Calculated properties

r²SCAN run on hexagonal Ba3LuB9O18 (P63/m, #176) finished: lutetium electric field gradient (Vzz) = -12.1 ×10²¹ V/m², asymmetry parameter of the electric field gradient at Lu = 0.00, magnitude of e²qQ/h at the Lu site = 1020 MHz, Lu NQR frequency ν_NQR (highest line) = 219 MHz
r²SCAN run on tetragonal lanthanum iridium silicide (LaIr2Si) (I41/amd, #141) finished: optical reflectivity R at 450 nm = 50 %, optical reflectivity R at 550 nm = 53 %, optical reflectivity R at 633 nm = 53 %, optical reflectivity R at 650 nm = 53 %